Crystal & Case & Method & Remark & Minimum He ion energy needed to transfer the threshold recoil energy [eV] & Minimum Ne ion energy needed to transfer the threshold recoil energy [eV] & Minimum Ar ion energy needed to transfer the threshold recoil energy [eV] & Minimum Kr ion energy needed to transfer the threshold recoil energy [eV] & Minimum Xe ion energy needed to transfer the threshold recoil energy [eV] & Electron energy at which the maximum energy transfer T$_{max}$ equals the threshold recoil energy [keV] \\
\hline
2×1 reconstructed (100) face of silicon with one OH and one hydrogen per dimer in a same-side arrangement along the row, after 3.4 OH groups per square nanometer are swapped for chlorine & recoil ejection of Cl from the surface, Cl knocked outward at 0° to the surface normal, no atom higher, 1 Cl-Si bond to the substrate, 1.18 nm² supercell at 0 K & r2SCAN molecular dynamics & this method missed its lab check on differences between elements' cohesive energies; from the kinematics of one elastic head-on hit from behind, so not a sputtering threshold & 13.6 & 5.38 & 4.99 & 5.95 & 7.43 & 74.9 \\
α-quartz SiO2(0001) with 9.7 F per nm² & recoil ejection of F from the surface, F knocked outward at 0° to the surface normal, no atom higher, 1 F-Si bond to the substrate, 1.44 nm² supercell at 0 K & r2SCAN molecular dynamics & not checked against measurements; from the kinematics of one elastic head-on hit from behind, so not a sputtering threshold & 14.7 & 8.49 & 9.71 & 14.1 & 19.2 & 68.8 \\